{"compound": "tetragonal ordered Hf0.5Ti0.5SiO4", "space_group": "I-4m2", "method": "PET-OMAD-S (machine-learned potential)", "bulk modulus [GPa]": 226}
{"compound": "monoclinic AcK2SbTe4", "space_group": "P2/m", "method": "PBEsol", "elastic Debye temperature [K]": 165.4}